First-principles data

SevenNet-l3i5 (machine-learned potential) run on Mg5ZnS6 (R3) finished: volume = 22.7 Å³/atom
GGA-PBE run on Sc5InN6 (P2/m), +1% uniaxial strain along [010] finished: lattice constant a = 5.562 Å, lattice constant b = 3.255 Å, lattice constant c = 7.861 Å, density = 4.943 g/cm³, mean distance to the nearest neighbour = 2.249 Å, shortest distance from N to its first shell of neighbours = 2.213 Å
GGA-PBEsol run on PbSe, 2D sheet, isotropic in-plane strain of +1.2% (remark: without LO-TO splitting) finished: highest zone-center phonon = 175 cm-1
GGA-PBE run on Sc2Co3As4 (I4/mmm) finished: largest spin moment on one atom = 0.000 μB
PET-OMat-S (machine-learned potential) run on YGa2AlN4 (Pm), ε_[100] = +0.8%, uniaxial finished: energy relative to the unstrained cell = 0.422 meV/atom, uniaxial stress, positive in tension = 1.389 GPa
PW91 run on cubic Laves phase LuAl2 (Fd-3m), -0.75% biaxial strain in the (001) plane finished: density of states within about 0.2 eV of the Fermi level = 0.586 states/eV per atom
GGA-PBEsol run on wurtzite AlP (P63mc), +1% uniaxial strain along [1-100] finished: static dielectric constant = 10.7 [lab value: unstrained AlP (zincblende, F-43m): static permittivity = 9.8]
HSE06@PBE run on Na2HfMoO6 (R3) finished: calculated band gap = 3.62 eV
r²SCAN run on Mg4ZnCdO6 (Pm), (001) plane strained biaxially by +1% (remark: doubtful) finished: hole mass (harmonic mean over directions) = 1.675 m_e
GGA-PBE run on C15 MgZn2 (Fd-3m), started as R32 finished: formation energy = -0.13 eV/atom [lab value: MgZn2 (MgZn2 type (C14), P63/mmc): formation enthalpy = -32.7 kJ/mol (298 K)]
GGA-PBEsol run on SnPbZrTiO6 (Imm2), (001) plane strained biaxially by -2.4% (remark: doubtful: the cell isn't fully relaxed) finished: calculated band gap = 1.56 eV
LDA run on HfSnO4 (Cmmm), +3% biaxial strain in the (001) plane, other dimensions held (remark: without LO-TO splitting) finished: highest zone-center phonon = 704 cm-1
PBEsol+D3(BJ) run on In2GaAlO6 (R3) (remark: doubtful: it includes the strain energy of another functional's geometry) finished: formation energy = -2.09 eV/atom
r2SCAN+D3(BJ) run on W2SSeTe2 (P3m1), +1.5% biaxial strain in the (0001) plane finished: volume = 22.7 Å³/atom
GGA-PBEsol run on Mn2PCl (Cm) finished: formation energy = -0.14 eV/atom
PET-MAD-S 1.6 (machine-learned potential) run on Si5C3Ge2 (I-4m2), ε_[001] = +1.2%, uniaxial finished: volume = 13.8 Å³/atom